First-principles data

According to PBE, NbMoRuCo (space group Pmmm) has a volume of 14.4 Å³/atom.